crystal, symmetry, method, remark, result
BrCdClO₂Sr₂, "I4mm, no. 107", MACE-MPA-0 (machine-learned potential), without LO-TO splitting, highest zone-center phonon frequency 540 cm⁻¹
LiIrTe2, P-3m1, PBEsol, without LO-TO splitting, highest zone-center phonon frequency 306 cm⁻¹
Zr2Se3Te, P3m1, HSE06+D3(BJ), without LO-TO splitting, highest zone-center phonon frequency 274 cm⁻¹
Si3Te4, R-3m, r2SCAN+rVV10, -, lowest optical phonon at the zone centre (negative if imaginary) 37.63 cm⁻¹